Relaxed structures from a DFT study of these cases:
- a single Ru adatom on bare GaN(10-10)
- a 2-atom Ru cluster on bare GaN(10-10)
- a 3-atom Ru cluster on bare GaN(10-10)
- a 4-atom Ru cluster on bare GaN(10-10)
- a 5-atom Ru cluster on bare GaN(10-10)
- a 6-atom Ru cluster on bare GaN(10-10)

They can include metastable forms and reference structures, such as a clean host or a free molecule. Learned potentials proposed many of the starting structures, and made any amorphous part.

A slab (Ga48N48Ru, net moment 2 μB), relaxed in r2SCAN+rVV10 with the first 48 atoms held:
97
Lattice="10.8451 0 0 -4.9375 9.0948 0 0 0 27.6" pbc="T T F"
N 8.517 0.959 2
N 0.464 2.475 2
N 3.256 3.991 2
N 6.048 5.507 2
N -2.005 7.022 2
N 0.787 8.538 2
Ga 1.319 0.9 2.248
Ga 4.111 2.416 2.248
Ga 6.903 3.932 2.248
Ga -1.15 5.448 2.248
Ga 1.642 6.964 2.248
Ga 4.434 8.479 2.248
Ga 6.825 0.746 2.797
Ga -1.228 2.262 2.797
Ga 1.564 3.778 2.797
Ga 4.356 5.293 2.797
Ga -3.697 6.809 2.797
Ga -0.904 8.325 2.797
N 3.105 0.939 2.882
N 5.898 2.455 2.882
N -2.156 3.97 2.882
N 0.637 5.486 2.882
N 3.429 7.002 2.882
N -4.624 8.518 2.882
N 7.118 0.207 4.729
N -0.935 1.723 4.729
N 1.857 3.238 4.729
N 4.649 4.754 4.729
N -3.404 6.27 4.729
N -0.612 7.786 4.729
Ga -0.011 0.02 4.779
Ga 2.781 1.536 4.779
Ga 5.573 3.052 4.779
Ga -2.48 4.567 4.779
Ga 0.312 6.083 4.779
Ga 3.105 7.599 4.779
N 1.699 0.199 5.649
Ga 8.215 1.514 5.622
N 4.491 1.715 5.649
Ga 0.162 3.03 5.622
N 7.284 3.231 5.649
Ga 2.955 4.546 5.622
N -0.77 4.747 5.649
Ga 5.747 6.062 5.622
N 2.023 6.263 5.649
Ga -2.306 7.578 5.622
N 4.815 7.778 5.649
Ga 0.486 9.093 5.622
Ga 1.393 0.762 7.504
N 8.52 0.958 7.486
Ga 4.183 2.283 7.496
N 0.471 2.48 7.479
Ga 6.979 3.795 7.504
N 3.256 3.991 7.471
Ga -1.071 5.301 7.513
N 6.04 5.504 7.479
Ga 1.722 6.816 7.509
N -2.006 7.019 7.486
Ga 4.515 8.333 7.513
N 0.789 8.535 7.48
Ga 6.816 0.759 8.352
N 3.109 0.956 8.401
Ga -1.236 2.294 8.351
N 5.88 2.461 8.4
Ga 1.559 3.832 8.375
N 8.669 3.992 8.408
Ga 4.315 5.327 8.375
N 0.616 5.524 8.403
Ga 7.126 6.834 8.351
N 3.407 7.04 8.404
Ga -0.91 8.34 8.352
N -4.632 8.546 8.408
N 1.859 3.223 10.209
N 4.661 4.745 10.209
N 7.121 0.171 10.268
Ga 2.724 1.516 10.261
N 9.921 1.693 10.255
Ga 5.621 3.088 10.26
Ga -2.454 4.537 10.343
N -3.384 6.244 10.255
N -0.583 7.764 10.268
Ga 5.908 9.077 10.343
Ga 0.384 6.023 10.357
Ga 3.114 7.505 10.357
Ga 5.362 0.113 10.928
Ga 8.142 1.651 10.88
Ga 0.099 3.175 10.875
Ga 5.661 6.194 10.875
Ga -2.379 7.714 10.881
N 1.708 0.201 11.142
N 7.276 3.224 11.141
N -0.768 4.746 11.137
N 4.813 7.776 11.136
N 4.469 1.755 11.166
N 2.058 6.194 11.153
Ga 2.956 4.546 11.266
Ru 3.917 2.778 12.772

A slab (Ga48N48Ru, net moment 2 μB), relaxed in r2SCAN+rVV10 with the first 48 atoms held:
97
Lattice="10.8451 0 0 -4.9375 9.0948 0 0 0 27.6" pbc="T T F"
N 8.517 0.959 2
N 0.464 2.475 2
N 3.256 3.991 2
N 6.048 5.507 2
N -2.005 7.022 2
N 0.787 8.538 2
Ga 1.319 0.9 2.248
Ga 4.111 2.416 2.248
Ga 6.903 3.932 2.248
Ga -1.15 5.448 2.248
Ga 1.642 6.964 2.248
Ga 4.434 8.479 2.248
Ga 6.825 0.746 2.797
Ga -1.228 2.262 2.797
Ga 1.564 3.778 2.797
Ga 4.356 5.293 2.797
Ga -3.697 6.809 2.797
Ga -0.904 8.325 2.797
N 3.105 0.939 2.882
N 5.898 2.455 2.882
N -2.156 3.97 2.882
N 0.637 5.486 2.882
N 3.429 7.002 2.882
N -4.624 8.518 2.882
N 7.118 0.207 4.729
N -0.935 1.723 4.729
N 1.857 3.238 4.729
N 4.649 4.754 4.729
N -3.404 6.27 4.729
N -0.612 7.786 4.729
Ga -0.011 0.02 4.779
Ga 2.781 1.536 4.779
Ga 5.573 3.052 4.779
Ga -2.48 4.567 4.779
Ga 0.312 6.083 4.779
Ga 3.105 7.599 4.779
N 1.699 0.199 5.649
Ga 8.215 1.514 5.622
N 4.491 1.715 5.649
Ga 0.162 3.03 5.622
N 7.284 3.231 5.649
Ga 2.955 4.546 5.622
N -0.77 4.747 5.649
Ga 5.747 6.062 5.622
N 2.023 6.263 5.649
Ga -2.306 7.578 5.622
N 4.815 7.778 5.649
Ga 0.486 9.093 5.622
Ga 1.392 0.761 7.507
N 8.524 0.957 7.483
Ga 4.187 2.275 7.505
N 0.469 2.482 7.484
Ga 6.98 3.795 7.508
N 3.257 3.989 7.474
Ga -1.072 5.3 7.506
N 6.039 5.506 7.484
Ga 1.72 6.823 7.501
N -2.007 7.016 7.482
Ga 4.515 8.333 7.507
N 0.788 8.537 7.481
Ga 6.81 0.784 8.343
Ga -0.927 8.359 8.343
N 3.089 0.964 8.393
Ga -1.237 2.296 8.356
N 5.885 2.481 8.393
Ga 1.569 3.81 8.376
N -2.169 3.997 8.407
Ga 4.327 5.307 8.378
N 0.629 5.513 8.4
Ga 7.126 6.837 8.354
N 3.409 7.023 8.403
N 6.205 8.544 8.407
N 7.137 0.188 10.24
N 1.884 3.223 10.237
N 4.649 4.721 10.239
N -0.605 7.759 10.24
Ga 2.79 1.505 10.32
N -0.914 1.703 10.261
Ga 5.593 3.026 10.32
Ga 8.38 4.535 10.341
Ga 0.294 6.035 10.289
N 7.448 6.242 10.258
Ga 3.15 7.587 10.296
Ga -4.93 9.084 10.34
Ga 5.347 0.141 10.868
Ga 8.142 1.666 10.88
Ga 0.114 3.176 10.897
Ga 5.654 6.183 10.89
Ga -2.391 7.722 10.879
N 1.698 0.203 11.137
N 4.489 1.716 11.112
N 7.278 3.234 11.136
N -0.769 4.745 11.143
N 1.995 6.31 11.103
N 4.815 7.774 11.14
Ga 2.969 4.52 11.188
Ru 2.185 5.886 12.988

A slab (Ga48N48Ru, net moment 4 μB), relaxed in r2SCAN+rVV10 with the first 48 atoms held:
97
Lattice="10.8451 0 0 -4.9375 9.0948 0 0 0 27.6" pbc="T T F"
N 8.517 0.959 2
N 0.464 2.475 2
N 3.256 3.991 2
N 6.048 5.507 2
N -2.005 7.022 2
N 0.787 8.538 2
Ga 1.319 0.9 2.248
Ga 4.111 2.416 2.248
Ga 6.903 3.932 2.248
Ga -1.15 5.448 2.248
Ga 1.642 6.964 2.248
Ga 4.434 8.479 2.248
Ga 6.825 0.746 2.797
Ga -1.228 2.262 2.797
Ga 1.564 3.778 2.797
Ga 4.356 5.293 2.797
Ga -3.697 6.809 2.797
Ga -0.904 8.325 2.797
N 3.105 0.939 2.882
N 5.898 2.455 2.882
N -2.156 3.97 2.882
N 0.637 5.486 2.882
N 3.429 7.002 2.882
N -4.624 8.518 2.882
N 7.118 0.207 4.729
N -0.935 1.723 4.729
N 1.857 3.238 4.729
N 4.649 4.754 4.729
N -3.404 6.27 4.729
N -0.612 7.786 4.729
Ga -0.011 0.02 4.779
Ga 2.781 1.536 4.779
Ga 5.573 3.052 4.779
Ga -2.48 4.567 4.779
Ga 0.312 6.083 4.779
Ga 3.105 7.599 4.779
N 1.699 0.199 5.649
Ga 8.215 1.514 5.622
N 4.491 1.715 5.649
Ga 0.162 3.03 5.622
N 7.284 3.231 5.649
Ga 2.955 4.546 5.622
N -0.77 4.747 5.649
Ga 5.747 6.062 5.622
N 2.023 6.263 5.649
Ga -2.306 7.578 5.622
N 4.815 7.778 5.649
Ga 0.486 9.093 5.622
Ga 1.412 0.758 7.511
N 8.507 0.942 7.478
Ga 4.192 2.277 7.526
N 0.483 2.474 7.478
Ga 6.952 3.791 7.474
N 3.266 4.002 7.502
Ga -1.058 5.33 7.474
N 6.042 5.509 7.472
Ga 1.715 6.819 7.526
N -2.004 7.029 7.472
Ga 4.503 8.323 7.511
N 0.772 8.536 7.502
Ga -1.216 2.241 8.324
N -2.141 3.943 8.273
Ga -3.732 6.874 8.337
Ga 6.805 0.77 8.37
N 3.094 0.974 8.421
N 5.9 2.493 8.435
Ga 1.555 3.808 8.369
Ga 4.36 5.341 8.406
N 0.602 5.505 8.435
N 3.405 7.03 8.421
Ga -0.946 8.349 8.406
N -4.652 8.568 8.392
Ga -2.46 4.532 10.037
N -3.38 6.227 10.115
N 7.141 0.203 10.288
N -0.927 1.708 10.254
N 1.846 3.219 10.287
N 4.674 4.757 10.297
N -0.627 7.767 10.297
Ga 2.788 1.474 10.367
Ga 5.576 3.055 10.362
Ga 0.308 6.084 10.362
Ga 3.153 7.559 10.368
Ga -4.912 9.047 10.351
Ga 5.336 0.139 10.904
Ga 8.142 1.683 10.905
Ga 0.062 3.185 10.905
Ga 2.887 4.696 10.904
N 1.71 0.157 11.133
N 4.5 1.73 11.147
Ga 5.782 6.149 11.147
N 2.006 6.262 11.147
Ga -2.397 7.597 11.146
N 4.843 7.745 11.134
N 7.331 3.335 11.168
N -0.883 4.764 11.169
Ru -2.844 5.242 12.453

A slab (Ga48N48Ru, net moment 2 μB), relaxed in r2SCAN+rVV10 with the first 48 atoms held:
97
Lattice="10.8451 0 0 -4.9375 9.0948 0 0 0 27.6" pbc="T T F"
N 8.517 0.959 2
N 0.464 2.475 2
N 3.256 3.991 2
N 6.048 5.507 2
N -2.005 7.022 2
N 0.787 8.538 2
Ga 1.319 0.9 2.248
Ga 4.111 2.416 2.248
Ga 6.903 3.932 2.248
Ga -1.15 5.448 2.248
Ga 1.642 6.964 2.248
Ga 4.434 8.479 2.248
Ga 6.825 0.746 2.797
Ga -1.228 2.262 2.797
Ga 1.564 3.778 2.797
Ga 4.356 5.293 2.797
Ga -3.697 6.809 2.797
Ga -0.904 8.325 2.797
N 3.105 0.939 2.882
N 5.898 2.455 2.882
N -2.156 3.97 2.882
N 0.637 5.486 2.882
N 3.429 7.002 2.882
N -4.624 8.518 2.882
N 7.118 0.207 4.729
N -0.935 1.723 4.729
N 1.857 3.238 4.729
N 4.649 4.754 4.729
N -3.404 6.27 4.729
N -0.612 7.786 4.729
Ga -0.011 0.02 4.779
Ga 2.781 1.536 4.779
Ga 5.573 3.052 4.779
Ga -2.48 4.567 4.779
Ga 0.312 6.083 4.779
Ga 3.105 7.599 4.779
N 1.699 0.199 5.649
Ga 8.215 1.514 5.622
N 4.491 1.715 5.649
Ga 0.162 3.03 5.622
N 7.284 3.231 5.649
Ga 2.955 4.546 5.622
N -0.77 4.747 5.649
Ga 5.747 6.062 5.622
N 2.023 6.263 5.649
Ga -2.306 7.578 5.622
N 4.815 7.778 5.649
Ga 0.486 9.093 5.622
Ga 1.412 0.768 7.488
N 8.508 0.951 7.479
Ga 4.184 2.27 7.523
N 0.476 2.478 7.479
Ga 6.97 3.789 7.506
N 3.268 3.999 7.498
Ga -1.067 5.314 7.506
N 6.039 5.5 7.465
Ga 1.725 6.822 7.523
N -1.994 7.027 7.465
Ga 4.494 8.329 7.488
N 0.774 8.533 7.498
Ga -1.253 2.308 8.314
Ga -3.701 6.818 8.337
N -4.633 8.534 8.332
Ga 6.797 0.775 8.36
N 3.078 0.958 8.437
N 5.877 2.482 8.418
Ga 1.556 3.817 8.36
N -2.167 3.992 8.37
Ga 4.366 5.33 8.399
N 0.625 5.518 8.418
N 3.428 7.035 8.437
Ga -0.941 8.337 8.399
Ga -0.015 0.026 10.137
N -3.373 6.212 10.126
N -0.932 1.716 10.2
N 7.132 0.169 10.264
N 1.881 3.206 10.264
Ga -2.459 4.53 10.292
N 4.689 4.761 10.305
N -0.639 7.756 10.305
Ga 2.799 1.49 10.364
Ga 5.582 3.028 10.358
Ga 0.328 6.063 10.358
Ga 3.134 7.559 10.365
Ga 5.338 0.125 10.902
Ga 8.136 1.657 10.869
Ga 0.087 3.175 10.869
Ga 2.896 4.686 10.902
N 1.627 0.178 11.119
N 7.292 3.232 11.124
N -0.774 4.741 11.124
Ga 5.811 6.146 11.095
Ga -2.409 7.568 11.096
N 4.871 7.828 11.12
N 4.488 1.706 11.159
N 2.032 6.26 11.158
Ru -4.388 8.092 12.574

A slab (Ga48N48Ru, net moment 2 μB), relaxed in PBEsol with the first 48 atoms held:
97
Lattice="10.8451 0 0 -4.9375 9.0948 0 0 0 27.6" pbc="T T F"
N 8.517 0.959 2
N 0.464 2.475 2
N 3.256 3.991 2
N 6.048 5.507 2
N -2.005 7.022 2
N 0.787 8.538 2
Ga 1.319 0.9 2.248
Ga 4.111 2.416 2.248
Ga 6.903 3.932 2.248
Ga -1.15 5.448 2.248
Ga 1.642 6.964 2.248
Ga 4.434 8.479 2.248
Ga 6.825 0.746 2.797
Ga -1.228 2.262 2.797
Ga 1.564 3.778 2.797
Ga 4.356 5.293 2.797
Ga -3.697 6.809 2.797
Ga -0.904 8.325 2.797
N 3.105 0.939 2.882
N 5.898 2.455 2.882
N -2.156 3.97 2.882
N 0.637 5.486 2.882
N 3.429 7.002 2.882
N -4.624 8.518 2.882
N 7.118 0.207 4.729
N -0.935 1.723 4.729
N 1.857 3.238 4.729
N 4.649 4.754 4.729
N -3.404 6.27 4.729
N -0.612 7.786 4.729
Ga -0.011 0.02 4.779
Ga 2.781 1.536 4.779
Ga 5.573 3.052 4.779
Ga -2.48 4.567 4.779
Ga 0.312 6.083 4.779
Ga 3.105 7.599 4.779
N 1.699 0.199 5.649
Ga 8.215 1.514 5.622
N 4.491 1.715 5.649
Ga 0.162 3.03 5.622
N 7.284 3.231 5.649
Ga 2.955 4.546 5.622
N -0.77 4.747 5.649
Ga 5.747 6.062 5.622
N 2.023 6.263 5.649
Ga -2.306 7.578 5.622
N 4.815 7.778 5.649
Ga 0.486 9.093 5.622
Ga 1.412 0.769 7.492
N 8.507 0.951 7.482
Ga 4.184 2.271 7.526
N 0.476 2.478 7.482
Ga 6.969 3.79 7.509
N 3.268 4 7.501
Ga -1.067 5.315 7.509
N 6.039 5.502 7.467
Ga 1.724 6.823 7.526
N -1.996 7.028 7.467
Ga 4.493 8.329 7.492
N 0.772 8.533 7.501
Ga -1.254 2.31 8.318
Ga -3.699 6.814 8.35
N -4.632 8.533 8.348
Ga 6.796 0.774 8.368
N 3.078 0.957 8.445
N 5.877 2.483 8.426
Ga 1.556 3.817 8.368
N -2.168 3.993 8.375
Ga 4.369 5.329 8.411
N 0.624 5.519 8.426
N 3.428 7.035 8.445
Ga -0.941 8.334 8.411
Ga -0.024 0.044 10.143
N -3.369 6.206 10.136
N -0.937 1.726 10.207
N 7.126 0.168 10.274
N 1.884 3.21 10.274
Ga -2.457 4.525 10.301
N 4.694 4.763 10.316
N -0.643 7.753 10.316
Ga 2.805 1.497 10.367
Ga 5.582 3.027 10.368
Ga 0.328 6.063 10.368
Ga 3.124 7.558 10.367
Ga 5.33 0.127 10.909
Ga 8.13 1.659 10.88
Ga 0.088 3.18 10.88
Ga 2.898 4.694 10.909
N 1.633 0.19 11.141
N 7.288 3.236 11.144
N -0.776 4.746 11.144
Ga 5.821 6.141 11.123
Ga -2.412 7.558 11.124
N 4.859 7.829 11.142
N 4.485 1.711 11.182
N 2.03 6.266 11.182
Ru -4.429 8.162 12.469

A slab (Ga48N48Ru, net moment 2 μB), relaxed in rev-vdW-DF2 with the first 48 atoms held:
97
Lattice="10.8451 0 0 -4.9375 9.0948 0 0 0 27.6" pbc="T T F"
N 8.517 0.959 2
N 0.464 2.475 2
N 3.256 3.991 2
N 6.048 5.507 2
N -2.005 7.022 2
N 0.787 8.538 2
Ga 1.319 0.9 2.248
Ga 4.111 2.416 2.248
Ga 6.903 3.932 2.248
Ga -1.15 5.448 2.248
Ga 1.642 6.964 2.248
Ga 4.434 8.479 2.248
Ga 6.825 0.746 2.797
Ga -1.228 2.262 2.797
Ga 1.564 3.778 2.797
Ga 4.356 5.293 2.797
Ga -3.697 6.809 2.797
Ga -0.904 8.325 2.797
N 3.105 0.939 2.882
N 5.898 2.455 2.882
N -2.156 3.97 2.882
N 0.637 5.486 2.882
N 3.429 7.002 2.882
N -4.624 8.518 2.882
N 7.118 0.207 4.729
N -0.935 1.723 4.729
N 1.857 3.238 4.729
N 4.649 4.754 4.729
N -3.404 6.27 4.729
N -0.612 7.786 4.729
Ga -0.011 0.02 4.779
Ga 2.781 1.536 4.779
Ga 5.573 3.052 4.779
Ga -2.48 4.567 4.779
Ga 0.312 6.083 4.779
Ga 3.105 7.599 4.779
N 1.699 0.199 5.649
Ga 8.215 1.514 5.622
N 4.491 1.715 5.649
Ga 0.162 3.03 5.622
N 7.284 3.231 5.649
Ga 2.955 4.546 5.622
N -0.77 4.747 5.649
Ga 5.747 6.062 5.622
N 2.023 6.263 5.649
Ga -2.306 7.578 5.622
N 4.815 7.778 5.649
Ga 0.486 9.093 5.622
Ga 1.415 0.766 7.509
N 8.507 0.952 7.496
Ga 4.186 2.268 7.546
N 0.476 2.479 7.496
Ga 6.97 3.787 7.527
N 3.267 4.001 7.516
Ga -1.065 5.312 7.527
N 6.039 5.503 7.483
Ga 1.726 6.819 7.546
N -1.996 7.029 7.483
Ga 4.495 8.325 7.509
N 0.773 8.534 7.516
Ga 6.799 0.77 8.403
Ga -1.252 2.305 8.353
Ga 1.558 3.813 8.403
N -2.168 3.994 8.413
Ga 4.37 5.325 8.443
Ga -3.696 6.809 8.386
Ga -0.938 8.331 8.444
N -4.631 8.531 8.38
N 3.078 0.958 8.483
N 5.877 2.482 8.465
N 0.624 5.519 8.465
N 3.428 7.035 8.483
Ga -0.018 0.031 10.189
N -3.373 6.214 10.19
N 7.126 0.169 10.321
N -0.935 1.722 10.252
N 1.884 3.211 10.321
Ga 2.803 1.493 10.423
Ga 5.583 3.023 10.422
Ga -2.457 4.526 10.352
N 4.693 4.762 10.362
Ga 0.331 6.06 10.422
Ga 3.129 7.557 10.423
N -0.642 7.753 10.362
Ga 5.335 0.118 10.999
Ga 8.138 1.65 10.969
Ga 0.091 3.169 10.969
Ga 2.902 4.685 10.999
N 1.626 0.186 11.21
N 7.288 3.237 11.218
N -0.778 4.746 11.217
Ga 5.821 6.13 11.205
Ga -2.403 7.551 11.206
N 4.865 7.833 11.211
N 4.482 1.712 11.26
N 2.03 6.269 11.26
Ru -4.427 8.159 12.588

A slab (Ga48N48Ru2, net moment 2 μB), relaxed in r2SCAN+rVV10 with the first 48 atoms held:
98
Lattice="10.8451 0 0 -4.9375 9.0948 0 0 0 27.6" pbc="T T F"
N 8.517 0.959 2
N 0.464 2.475 2
N 3.256 3.991 2
N 6.048 5.507 2
N -2.005 7.022 2
N 0.787 8.538 2
Ga 1.319 0.9 2.248
Ga 4.111 2.416 2.248
Ga 6.903 3.932 2.248
Ga -1.15 5.448 2.248
Ga 1.642 6.964 2.248
Ga 4.434 8.479 2.248
Ga 6.825 0.746 2.797
Ga -1.228 2.262 2.797
Ga 1.564 3.778 2.797
Ga 4.356 5.293 2.797
Ga -3.697 6.809 2.797
Ga -0.904 8.325 2.797
N 3.105 0.939 2.882
N 5.898 2.455 2.882
N -2.156 3.97 2.882
N 0.637 5.486 2.882
N 3.429 7.002 2.882
N -4.624 8.518 2.882
N 7.118 0.207 4.729
N -0.935 1.723 4.729
N 1.857 3.238 4.729
N 4.649 4.754 4.729
N -3.404 6.27 4.729
N -0.612 7.786 4.729
Ga -0.011 0.02 4.779
Ga 2.781 1.536 4.779
Ga 5.573 3.052 4.779
Ga -2.48 4.567 4.779
Ga 0.312 6.083 4.779
Ga 3.105 7.599 4.779
N 1.699 0.199 5.649
Ga 8.215 1.514 5.622
N 4.491 1.715 5.649
Ga 0.162 3.03 5.622
N 7.284 3.231 5.649
Ga 2.955 4.546 5.622
N -0.77 4.747 5.649
Ga 5.747 6.062 5.622
N 2.023 6.263 5.649
Ga -2.306 7.578 5.622
N 4.815 7.778 5.649
Ga 0.486 9.093 5.622
Ga 1.403 0.757 7.511
N 8.514 0.952 7.481
Ga 4.188 2.273 7.514
N 0.471 2.474 7.481
Ga 6.969 3.8 7.488
N 3.266 3.997 7.491
Ga -1.076 5.321 7.488
N 6.046 5.508 7.462
Ga 1.72 6.821 7.514
N -2.005 7.025 7.462
Ga 4.509 8.33 7.511
N 0.777 8.533 7.491
Ga -1.224 2.256 8.349
Ga -3.733 6.877 8.348
Ga 6.814 0.757 8.357
N 3.092 0.973 8.415
N 5.907 2.478 8.417
Ga 1.561 3.793 8.357
N -2.151 3.962 8.369
Ga 4.363 5.343 8.388
N 0.611 5.491 8.418
N 3.407 7.032 8.416
Ga -0.95 8.347 8.388
N -4.655 8.574 8.393
N -3.409 6.278 10.108
Ga -2.506 4.616 10.156
N 4.659 4.733 10.246
N -0.6 7.766 10.246
N 7.154 0.188 10.275
N -0.913 1.683 10.274
Ga 5.523 3.024 10.288
N 1.854 3.198 10.275
Ga 0.363 6.111 10.288
Ga 2.789 1.437 10.369
Ga 3.185 7.54 10.369
Ga -4.879 8.989 10.364
Ga 5.346 0.124 10.88
Ga 8.174 1.615 10.942
Ga 0.101 3.12 10.942
Ga 2.892 4.68 10.88
N 1.738 0.118 11.152
N 4.504 1.711 11.154
N 7.295 3.27 11.17
N -0.809 4.759 11.169
Ga 5.805 6.075 11.217
N 2.019 6.251 11.153
Ga -2.349 7.535 11.217
N 4.863 7.703 11.152
Ru 7.12 4.488 12.731
Ru -1.734 5.568 12.731

A slab (Ga48N48Ru2, net moment 4 μB), relaxed in r2SCAN+rVV10 with the first 48 atoms held:
98
Lattice="10.8451 0 0 -4.9375 9.0948 0 0 0 27.6" pbc="T T F"
N 8.517 0.959 2
N 0.464 2.475 2
N 3.256 3.991 2
N 6.048 5.507 2
N -2.005 7.022 2
N 0.787 8.538 2
Ga 1.319 0.9 2.248
Ga 4.111 2.416 2.248
Ga 6.903 3.932 2.248
Ga -1.15 5.448 2.248
Ga 1.642 6.964 2.248
Ga 4.434 8.479 2.248
Ga 6.825 0.746 2.797
Ga -1.228 2.262 2.797
Ga 1.564 3.778 2.797
Ga 4.356 5.293 2.797
Ga -3.697 6.809 2.797
Ga -0.904 8.325 2.797
N 3.105 0.939 2.882
N 5.898 2.455 2.882
N -2.156 3.97 2.882
N 0.637 5.486 2.882
N 3.429 7.002 2.882
N -4.624 8.518 2.882
N 7.118 0.207 4.729
N -0.935 1.723 4.729
N 1.857 3.238 4.729
N 4.649 4.754 4.729
N -3.404 6.27 4.729
N -0.612 7.786 4.729
Ga -0.011 0.02 4.779
Ga 2.781 1.536 4.779
Ga 5.573 3.052 4.779
Ga -2.48 4.567 4.779
Ga 0.312 6.083 4.779
Ga 3.105 7.599 4.779
N 1.699 0.199 5.649
Ga 8.215 1.514 5.622
N 4.491 1.715 5.649
Ga 0.162 3.03 5.622
N 7.284 3.231 5.649
Ga 2.955 4.546 5.622
N -0.77 4.747 5.649
Ga 5.747 6.062 5.622
N 2.023 6.263 5.649
Ga -2.306 7.578 5.622
N 4.815 7.778 5.649
Ga 0.486 9.093 5.622
Ga 1.402 0.768 7.505
N 8.508 0.953 7.465
Ga 4.195 2.275 7.526
N 0.474 2.478 7.465
Ga 6.959 3.782 7.485
N 3.245 3.986 7.495
Ga -1.055 5.319 7.485
N 6.04 5.501 7.479
Ga 1.715 6.817 7.526
N -1.995 7.026 7.479
Ga 4.499 8.337 7.505
N 0.797 8.545 7.496
Ga -1.235 2.275 8.341
N -2.164 3.986 8.316
Ga -3.721 6.853 8.318
Ga 6.834 0.783 8.396
N 3.095 0.967 8.421
N 5.898 2.49 8.444
Ga 1.528 3.79 8.395
Ga 4.33 5.32 8.359
N 0.606 5.505 8.444
N 3.411 7.027 8.421
Ga -0.912 8.361 8.359
N -4.637 8.541 8.373
N -0.921 1.698 10.134
Ga 8.379 4.538 10.124
N -3.392 6.247 10.207
Ga -0.005 0.01 10.28
N 7.138 0.201 10.284
N 1.853 3.218 10.283
N 4.671 4.723 10.267
N -0.597 7.75 10.268
Ga 2.8 1.519 10.357
Ga 5.615 3.017 10.378
Ga 0.32 6.03 10.378
Ga 3.108 7.575 10.358
Ga 5.354 0.136 10.898
Ga 2.877 4.679 10.898
Ga 5.671 6.216 10.86
Ga -2.394 7.725 10.859
N 1.683 0.2 11.128
Ga 8.245 1.541 11.15
Ga 0.128 3.017 11.145
N 7.357 3.274 11.144
N -0.845 4.706 11.142
N 4.823 7.792 11.129
N 4.502 1.716 11.161
N 2.016 6.254 11.162
Ru -2.043 3.792 12.699
Ru -1.001 1.854 13.055

A slab (Ga48N48Ru2, net moment 2 μB), relaxed in PBEsol with the first 48 atoms held:
98
Lattice="10.8451 0 0 -4.9375 9.0948 0 0 0 27.6" pbc="T T F"
N 8.517 0.959 2
N 0.464 2.475 2
N 3.256 3.991 2
N 6.048 5.507 2
N -2.005 7.022 2
N 0.787 8.538 2
Ga 1.319 0.9 2.248
Ga 4.111 2.416 2.248
Ga 6.903 3.932 2.248
Ga -1.15 5.448 2.248
Ga 1.642 6.964 2.248
Ga 4.434 8.479 2.248
Ga 6.825 0.746 2.797
Ga -1.228 2.262 2.797
Ga 1.564 3.778 2.797
Ga 4.356 5.293 2.797
Ga -3.697 6.809 2.797
Ga -0.904 8.325 2.797
N 3.105 0.939 2.882
N 5.898 2.455 2.882
N -2.156 3.97 2.882
N 0.637 5.486 2.882
N 3.429 7.002 2.882
N -4.624 8.518 2.882
N 7.118 0.207 4.729
N -0.935 1.723 4.729
N 1.857 3.238 4.729
N 4.649 4.754 4.729
N -3.404 6.27 4.729
N -0.612 7.786 4.729
Ga -0.011 0.02 4.779
Ga 2.781 1.536 4.779
Ga 5.573 3.052 4.779
Ga -2.48 4.567 4.779
Ga 0.312 6.083 4.779
Ga 3.105 7.599 4.779
N 1.699 0.199 5.649
Ga 8.215 1.514 5.622
N 4.491 1.715 5.649
Ga 0.162 3.03 5.622
N 7.284 3.231 5.649
Ga 2.955 4.546 5.622
N -0.77 4.747 5.649
Ga 5.747 6.062 5.622
N 2.023 6.263 5.649
Ga -2.306 7.578 5.622
N 4.815 7.778 5.649
Ga 0.486 9.093 5.622
Ga 1.403 0.759 7.513
N 8.513 0.954 7.485
Ga 4.189 2.273 7.519
N 0.47 2.475 7.485
Ga 6.97 3.8 7.492
N 3.266 3.998 7.494
Ga -1.076 5.32 7.492
N 6.046 5.508 7.465
Ga 1.719 6.821 7.519
N -2.005 7.025 7.465
Ga 4.507 8.331 7.514
N 0.776 8.534 7.494
Ga -3.735 6.88 8.35
Ga 6.816 0.756 8.368
N 3.092 0.975 8.424
Ga -1.223 2.253 8.362
N 5.909 2.479 8.427
Ga 1.561 3.791 8.368
N -2.151 3.961 8.378
Ga 4.363 5.343 8.395
N 0.61 5.49 8.427
N 3.405 7.034 8.424
Ga -0.95 8.347 8.395
N -4.657 8.578 8.4
N -3.41 6.28 10.11
Ga -2.507 4.618 10.167
N 7.157 0.185 10.286
N -0.911 1.678 10.287
Ga 5.522 3.022 10.301
N 1.854 3.194 10.286
N 4.661 4.732 10.254
Ga 0.365 6.11 10.301
N -0.6 7.764 10.255
Ga 2.789 1.433 10.379
Ga 3.188 7.537 10.38
Ga -4.877 8.985 10.375
Ga 5.345 0.126 10.885
Ga 2.89 4.681 10.884
Ga 8.177 1.611 10.971
Ga 0.102 3.115 10.971
N 1.738 0.117 11.175
N 4.502 1.712 11.175
N 7.295 3.276 11.202
N -0.814 4.762 11.201
Ga 5.808 6.071 11.223
N 2.019 6.253 11.175
Ga -2.348 7.53 11.223
N 4.864 7.702 11.175
Ru 7.123 4.49 12.723
Ru -1.738 5.567 12.723
